monoclinic HfO2, magnesium–hydrogen defect pair (Mg_Hf–H_i), charge 0, spin 1/2, about C1 symmetry, nucleus: Mg with 6 O at 2.04 to 2.31 Å and 1 H at 2.09 Å, part of the defect, 2.56 Å from the atom with the most spin by HSE06 hybrid DFT (remark: this charge is never the stable one; the isotropic part lacks core polarization) → A_iso(²⁵Mg) 1.95 MHz, ²⁵Mg axial hyperfine parameter b (A∥ = a + 2b) -0.25 MHz